Simulation summary

compound  space group  case  theory  V/N [Å³/atom]
orthorhombic Cu2LuSi  #63  under biaxial strain of +2% in the (100) plane  PET-OMat-S (machine-learned potential)  16.0